NiBaO₂ in Cmcm; DFT-r2SCAN; mean electron effective mass 1.46 electron masses